{"formula": "Sr2HfSnO6", "sg": "No. 87", "case": "Pb at the Sn position (Pb_Sn), 1 in 4", "xc": "PET-MAD-S 1.6+D3(BJ) (machine-learned potential)", "energy of substitution [eV]": 3.16}
{"formula": "Ca2GeO4", "sg": "No. 14", "xc": "DFT (PBEsol)", "formation energy from the elements [eV/atom]": -2.61}